DFT results

With PBE0-D3(BJ), we obtain for the gas-phase reaction Si(NHMe)(OMe)3 → Si(OMe)3 + NHMe a Si-N distance to the leaving ligand in the reactant of 1.693 Å, a total Wiberg-Mayer bond order to the leaving ligand of 0.86, a relaxed force constant of the bond that breaks of 463 N/m, a Bader charge on the leaving ligand in the reactant of -0.77 e and an electronic dissociation energy to unrelaxed fragments of 457 kJ/mol. With PBE0-D3(BJ), we obtain for the gas-phase reaction SiH3(NSi2H6) → SiH3 + NSi2H6 (NSi2H6: disilylamido) a Si-N distance to the leaving ligand in the reactant of 1.735 Å, a total Wiberg-Mayer bond order to the leaving ligand of 0.85, a relaxed force constant of the bond that breaks of 389 N/m, a Bader charge on the leaving ligand in the reactant of -0.79 e and an electronic dissociation energy to unrelaxed fragments of 461 kJ/mol. Calculations on the gas-phase reaction Si(NHiPr)(NMe2)3 → Si(NMe2)3 + NHiPr with PBE0-D3(BJ) yield a Si-N distance to the leaving ligand in the reactant of 1.715 Å, a total Wiberg-Mayer bond order to the leaving ligand of 0.83, a relaxed force constant of the bond that breaks of 411 N/m, a Bader charge on the leaving ligand in the reactant of -0.78 e and an electronic dissociation energy to unrelaxed fragments of 449 kJ/mol. With PBE0-D3(BJ), we obtain for the gas-phase reaction SiCl2(NH3) → SiCl2 + NH3 a Si-N distance to the leaving ligand in the reactant of 2.035 Å, a total Wiberg-Mayer bond order to the leaving ligand of 0.53, a relaxed force constant of the bond that breaks of 97 N/m, a Bader charge on the leaving ligand in the reactant of 0.05 e and an electronic dissociation energy to unrelaxed fragments of 112 kJ/mol.